{"formula": "rhombohedral Ba1 Mg2 Zn9", "sg": "R-3m, No. 166", "xc": "r2SCAN", "unscreened free-carrier plasma energy ħω_p [eV]": 4.65, "unscreened plasma energy (minimum over polarisation directions) [eV]": 3.89, "lowest plasmon frequency [eV]": 11.56, "−ε_1/ε_2 at 633 nm": 0.40, "solar energy absorption of an opaque layer [%]": 26, "light transmittance τ_v of a 10 nm layer [%]": 11}